Simulation summary

Ba2Mn2As2O [C2/m]
functional: DFT-r2SCAN
rms vibrational amplitude of Ba in the a direction at 298 K: 0.090 Å
root-mean-square displacement of barium atoms along b at 298 K: 0.104 Å
√⟨u_c²⟩ of Ba at 298 K: 0.101 Å
rms vibrational amplitude of Mn in the a direction at 298 K: 0.084 Å
root-mean-square displacement of manganese atoms along b at 298 K: 0.092 Å
√⟨u_c²⟩ of Mn at 298 K: 0.094 Å

Sc4As3Te [Cmmm]
functional: DFT-r2SCAN
rms vibrational amplitude of Sc in the a direction at 298 K: 0.086 Å
root-mean-square displacement of scandium atoms along b at 298 K: 0.086 Å
√⟨u_c²⟩ of Sc at 298 K: 0.086 Å
rms vibrational amplitude of As in the a direction at 298 K: 0.076 Å
root-mean-square displacement of arsenic atoms along b at 298 K: 0.076 Å
√⟨u_c²⟩ of As at 298 K: 0.075 Å

Sr₄MoO₆ [C2/c]
functional: r2SCAN+U
rms vibrational amplitude of O in the a direction at 298 K: 0.085 Å
root-mean-square displacement of oxygen atoms along b at 298 K: 0.092 Å
√⟨u_c²⟩ of O at 298 K: 0.090 Å

scheelite-type NaReO₄
functional: DFT-r2SCAN
√⟨u_c²⟩ of Na at 298 K: 0.145 Å
rms displacement of Na perpendicular to c at 298 K: 0.152 Å
√⟨u_c²⟩ of Re at 298 K: 0.114 Å
rms displacement of Re perpendicular to c at 298 K: 0.104 Å
√⟨u_c²⟩ of O at 298 K: 0.137 Å
rms displacement of O perpendicular to c at 298 K: 0.129 Å

KNaSe [Pnma]
functional: r2SCAN+rVV10
rms vibrational amplitude of Se in the a direction at 298 K: 0.121 Å
root-mean-square displacement of selenium atoms along b at 298 K: 0.115 Å
√⟨u_c²⟩ of Se at 298 K: 0.126 Å

Ba₂SrO₃ [Fddd]
functional: DFT-r2SCAN
rms vibrational amplitude of Ba in the a direction at 298 K: 0.093 Å
root-mean-square displacement of barium atoms along b at 298 K: 0.093 Å
√⟨u_c²⟩ of Ba at 298 K: 0.093 Å
rms vibrational amplitude of Sr in the a direction at 298 K: 0.087 Å
root-mean-square displacement of strontium atoms along b at 298 K: 0.090 Å
√⟨u_c²⟩ of Sr at 298 K: 0.088 Å

SrTeO₄ [Pbcn]
functional: DFT-r2SCAN
rms vibrational amplitude of O in the a direction at 298 K: 0.104 Å
root-mean-square displacement of oxygen atoms along b at 298 K: 0.099 Å
√⟨u_c²⟩ of O at 298 K: 0.103 Å

Cu₂InCrO₄ [P3̄m1]
functional: r2SCAN+U
√⟨u_c²⟩ of O at 298 K: 0.068 Å
rms displacement of O perpendicular to c at 298 K: 0.078 Å